La₂Ni₃PdSb₄ (P4̄m2, No. 115); r²SCAN; E_f: -0.73 eV per atom
Ag₂₃As₇BGaS₃₂ (Cm, No. 8); r²SCANh; E_f: -0.20 eV per atom
Cd₁₁Hg₆S₁₂Se₆Sn (P1, No. 1); r²SCAN+rVV10; E_f: -0.54 eV per atom
Ta6FeIr (Pm-3); r²SCAN; E_f: -0.27 eV per atom